formula & system & functional & remark & log10 of the rate constant from the adsorbed state in s⁻¹ at 250 °C \\
\hline
bare copper(111) & reaction AlMe2(OiPr) → C5H12AlO* + H* (by C-H scission; AlMe2(OiPr) = isopropoxodimethylaluminium) at a full inhibitor layer of acetylacetone (enol) (bound by Hacac → C5H7O2* + ½ H2; 2.7 per nm²), 1.48 nm² cell, gas at 10 Pa & transition-state theory on rev-vdW-DF2//r2SCAN+rVV10 & not checked against measurements; the inhibitors move aside, over an unknown barrier; with estimated vibrations & -6.3 \\
amorphous HfO$_2$ with 6.7×10¹⁴ OH/cm² & reaction O-H* + Hf(NMe2)4 → O-Hf(NMe2)3* + HNMe2 (Hf(NMe2)4 = tetrakis(dimethylamido)hafnium) at a full inhibitor layer of 1,2-ethanedithiol (bound by ethanedithiol + OH* → C2H5S2* + H2O; 3.3 per nm²), 1.19 nm² cell, gas at 10 Pa & transition-state theory on optB88-vdW//r2SCAN+rVV10 & not checked against measurements; from a constrained structure, not a true saddle; one patch of a glass that a learned potential made; with estimated vibrations & -5.0 \\